First-principles data

vdW-DF-cx gives MgCdTeS (Cm) a volume per atom of 29.1 A^3/atom.
EV93 predicts that the (100) surface of Ca3PdZn8 (C2/m) (8.7 Å film) has a work function Φ of 3.00 eV.
r2SCAN+rVV10 predicts that neutral interstitial H (Hᵢ) in Y₂MnNiO₆ (C2/m, no. 12) (40-atom simulation cell, with respect to the elemental phases) has a formation enthalpy of 3.20 eV.
vdW-DF3-opt1 predicts that Li incorporated on the Zn sublattice (LiZn) (site 2 of 3) in Ba₂Zn₄In₃Sn (P4̄m2, no. 115) (site fraction 1/16) has an electronic DOS in a window of about ±0.4 eV centered on the Fermi energy of 0.444 states/eV per atom.
As measured, NbO2 (I41/a) has a band gap of 0.88 eV. SG4 predicts that α-niobium dioxide has a calculated largest energy gap near the Fermi level of 0.402 eV and a calculated E_gap (HOMO-LUMO) of 0.402 eV.
r2SCAN+SOC gives P substituting for Se in La4PtSeS2 (P2/m) (1 in 4) (remark: doubtful: it includes the strain energy of another functional's geometry) a substitution energy E_sub of 0.88 eV.
GGA-PBEsol predicts that Zr₄Co (Ibam, no. 72) has a heat of formation of -0.12 eV/atom.
PET-MAD-S 1.6 (machine-learned potential) predicts that Al4B4N7P (Pm) has a Voigt–Reuss–Hill shear modulus of 116.6 GPa, a Hill-averaged Young's modulus of 296.5 GPa and a Voigt-Reuss-Hill Poisson ratio ν_VRH of 0.272.